DFT results

r2SCAN meta-GGA gives the (101) surface of Tb3NiSi2 (Pnma) (ending in Tb over Tb and TbSi) a workfunction of 2.97 eV.